Computed values

According to DFT-r2SCAN, tetragonal HfNi5P (P4/mmm) has a resistivity times mean free path along worst axis of 28.2 ×10⁻¹⁶ Ω m².